First-principles data

compound & system & theory & result \\
\hline
hydroxylated α-cristobalite SiO$_{2}$(101) (single silanols, 4.9 OH/nm²) & reaction O-H* + AlH3(NMe3) → O-AlH2(NMe3)* + H2 (first ligand exchange), 1.63 nm² cell & r²SCAN+rVV10 & zero-point correction to the activation barrier (from the adsorbed state) 0.01 eV; zero-point correction to the transition-state energy (relative to the separated reactants) 0.06 eV; zero-point correction to the adsorption energy before reaction 0.05 eV; zero-point correction to the reaction energy (from the separated reactants to the separated products) -0.12 eV \\
otherwise hydrogen-terminated Ge(001) 2x1 surface & reaction F* + H* → HF(g) (recombinative desorption) at the two atoms of one dimer (Ge-F and Ge-H), 2.56 nm² cell & r²SCAN+rVV10 & zero-point correction to the activation barrier -0.08 eV; zero-point correction to the reaction energy (to the separated products) -0.01 eV \\